DFT results

PBEsol run on HgZnS2 [Pna21], (010) surface, 4.0 Å film finished: conduction band minimum below the vacuum level = 3.88 eV
LDA run on K2AuAgO4 [Amm2], (010) surface, 8.6 Å film finished: conduction band minimum below the vacuum level = 3.80 eV